Computed values

Crystal; Symmetry; Functional; Remark; Formation enthalpy [eV per atom]; observed
monoclinic TiVSi2; P21/m; MACE-MPA-0 (machine-learned potential); -; -0.61; -
rhombohedral SnSc2PbO6; R32; GGA-PBEsol; -; -2.38; -
IrCuAl6; P-6m2; PET-MAD-S 1.6 (machine-learned potential); -; -0.33; -
rhombohedral B6N5Sb; R32; PET-OMat-S (machine-learned potential); doubtful: it includes the strain energy of another functional's geometry; -0.32; -
hexagonal HfN; P63/mmc; r²SCAN; doubtful: it includes the strain energy of another functional's geometry; -1.87; HfN (B1, Fm-3m): formation enthalpy -88.2 kcal/mol (298 K)
tetragonal TiZrHf2O8; P-4m2; r²SCAN; doubtful: it includes the strain energy of another functional's geometry; -3.66; -
orthorhombic LaSbO4; Cmc21; SevenNet-l3i5 (machine-learned potential); -; -2.35; -
Zn2HfSiO6; R3; MACE-MPA-0 (machine-learned potential); -; -2.47; -
rhombohedral GaInO3; R3c; DFT-LDA; -; -1.95; -
rhombohedral Al2CuCo; R3m; PET-OMat-S (machine-learned potential); -; -0.03; -
cubic Cu3Ir; Fm-3m; GGA-PBE; -; 0.19; -
trigonal AlIn5As6; P3m1; PBEsol+D3(BJ); -; -0.17; -
monoclinic Ni3MoGe2Si2; Pm; GGA-PBEsol; -; -0.33; -
tetragonal SiIn; I-4m2; GGA-PBEsol; -; 0.36; -
rhombohedral PbSiCSn; R3m; vdW-DF-C09; doubtful: it includes the strain energy of another functional's geometry; 0.19; -
HfZrCN; P4/mmm; MS2; -; -1.46; -
orthorhombic Nb3TaO8; Pmmm; GGA-PBEsol; doubtful: it includes the strain energy of another functional's geometry; -2.62; -
hexagonal AlY2ScO6; P-6m2; GGA-PBEsol; -; -3.46; -
orthorhombic Pb2SSe; Imma; PET-OMAD-S (machine-learned potential); -; -0.53; -
monoclinic In2GeSiO7; Cm; GGA-PBEsol; -; -2.01; -
trigonal InAuSe2; P3m1; GGA-PBEsol; -; -0.21; -
orthorhombic TiHfGe2; Pmn21; GGA-PBEsol; doubtful: it includes the strain energy of another functional's geometry; -0.69; -
PbGeSi14; P-42m; optB88-vdW; doubtful: it includes the strain energy of another functional's geometry; 0.10; -
LaTiAl2O6; I-42m; SCAN; doubtful: it includes the strain energy of another functional's geometry; -3.34; -
orthorhombic CdAu4Cs2S4; Ibam; vdW-DF-cx; -; -0.66; -
LiGd2Ge2Si; Pnnm; PBE+U; -; -0.65; -
w-BN; -; LAK; -; -1.26; formation enthalpy -262 kJ/mol, or -1.36 eV/atom (w-BN (wurtzitic), 298 K, derived from measured w-BN to h-BN transformation enthalpy, differential scanning calorimetry)
cubic RuLa2SbO6; Fm-3m; r²SCAN; -; -2.12; -
PtZnO2; P4/nmm; rev-vdW-DF2; -; -0.64; -
trigonal AuAg6Co5; P3m1; PET-OMat-S (machine-learned potential); -; 0.25; -
Ge2Si5C5; Cm; r²SCAN; doubtful: it includes the strain energy of another functional's geometry; 0.58; -
CuInCl4; P2/m; r²SCAN; doubtful: it includes the strain energy of another functional's geometry; -1.06; -